DFT results

Ag5F4I (I4/m), on the lattice of Ag5F4Br
functional: r2SCAN meta-GGA
calculated energy gap: 0.54 eV

Sc$_{3}$Pt$_{2}$Ga (Immm, #71), ε$_{biax}$ = -0.5% in the (010) plane
functional: DFT (PBEsol)
calculated energy gap: 0.00 eV

Pb2CdSn2S5 (R-3m), -0.5% biaxial strain in the (0001) plane
functional: HSE06 hybrid DFT
calculated energy gap: 0.55 eV

Ba$_{2}$NiPtRu$_{2}$Ge$_{4}$ (P$\bar{4}$m2, #115), ε$_{biax}$ = +0.75% in the (001) plane
functional: optB88-vdW
calculated energy gap: 0.00 eV